Simulation summary

| crystal | case | theory | remark | out-of-plane IR intensity per cell [km/mol] |
|---|---|---|---|---|
| α-cristobalite SiO2(101) with 4.9 single silanols per nm² | band of the symmetric C-H stretch of CH3 bonded to Si (3 modes per cell) at the reacting site before the step O-SiMe3* + WF6 → O-WF5* + SiMe3F (earlier: SiMe3(NMe2) binds at O-H and loses NMe2 as HNMe2), 1.6 nm² cell | PBEsol | not checked against measurements | 1.6 |
| β-Si3N4(0001) with 6.0 NH2/nm² and 6.0 NH/nm² | band of the rock of NH2 bonded to Si (the lower in wavenumber of 2 such; 2 modes per cell) at the reacting site after the step N-H* + MoF6 → N-MoF5* + HF, in-plane cell area of 1.5 nm² | r2SCAN+rVV10 | not checked against measurements; other bonds also changed, which the equation doesn't show; the product may have lower forms | 1.3 |
| otherwise hydrogen-terminated Si(110) surface | band of the bend of GeH bonded to Ge and two Si (2 modes per cell) at the reacting site before the step CH3* + H* → CH4(g) (at two bonded surface atoms (Ge-CH3 and Ge-H)), in-plane cell area of 1.3 nm² | r2SCAN+rVV10 | not checked against measurements | 1.3 |